First-principles data

O vacancy near the interface of SiO2 on a Si0.5Ge0.5(001) layer strained to the Si lattice, in Si0.5Ge0.5, 0.3 Å from interface 1, bonded to 2 Si atoms
functional: DFT-r2SCAN
remark: one site in one model; shallow levels aren't counted
stable charge state for E_F from E_V to E_C in Si0.5Ge0.5: 0.00 e

Si dangling bond (backed by two Si and one Ge) with added H near the interface of HfO2/SiO2 on Si0.5Ge0.5(001) strained to Si, 0.6 Å deep in Si0.5Ge0.5 from interface 4, the bottom (001) face of Si0.5Ge0.5 in contact with SiO2
functional: DFT-r2SCAN
remark: one site in one model; shallow levels aren't counted; a lower structure may be missing
stable charge state for E_F from E_V to E_C in Si0.5Ge0.5: 0.00 e